First-principles data

Q: What does harmonic transition-state theory on r2SCAN+rVV10//rev-vdW-DF2 give for the reaction Mo((CH₃)₃CN)2Cl₂* → Mo(CH₃C(CH₂)(CH₃)N)((CH₃)₃CN)Cl₂* + H* on Mo(110) precovered with 11.4 Si per nm² (1.75 nm² surface supercell) (remark: the same calculation in rev-vdW-DF2 missed its lab check on clean surfaces' barriers; the surface itself rearranges; may be too fast, as any rise to the separated fragments isn't counted)?
A: The log10 γ at 300 °C, γ = reaction probability per gas-surface collision is 0.0.

Q: What does harmonic transition-state theory on RPBE//rev-vdW-DF2 give for HCHO* → CH₂* + O* on Ru(0001) precovered with 2.0 CH₂CHCHCH₂/nm² (1.02 nm² surface supercell) (remark: any barrier to entering the layer is left out)?
A: The log10 of the reactive uptake coefficient at 300 °C, excluding site blocking by the layer is -7.2.

Q: What does harmonic transition-state theory on RPBE//rev-vdW-DF2 give for the reaction Rh(C2H4)2(acac)* → Rh(C2H4)2* + acac* on Rh(111) precovered with 5.7 NH per nm² (1.57 nm² cell, acac: acetylacetonate) (remark: the barrier may be far too high, as the path may not begin at the reactant's lowest pose; any barrier to entering the layer is left out; may be too fast, as any rise to the separated fragments isn't counted)?
A: The log10 of the reactive uptake coefficient at 300 °C, excluding site blocking by the layer is -33.6.

Q: What does harmonic transition-state theory on r2SCAN+rVV10//rev-vdW-DF2 give for the elementary step Ir(hfac)(CO)₂* → Ir(CF₃C(O)CC(CF₃)O)(CO)₂* + H* on NH-precovered Ir(111) (5.6 NH/nm²) (1.61 nm² cell, hfac: hexafluoroacetylacetonate) (remark: the same calculation in rev-vdW-DF2 missed its lab check on clean surfaces' barriers; the layer has a lower arrangement that the search missed; the barrier may be too high, as the path starts above the reactants' lowest state; counts from the reactant's rearranged layer; the top may be too high, as its layer is in a higher form than the reactant's; the search may have missed a lower arrangement of the layer; may be too fast, as any rise to the separated fragments isn't counted)?
A: The log10 of the reactive uptake coefficient at 300 °C, excluding site blocking by the layer is 0.0.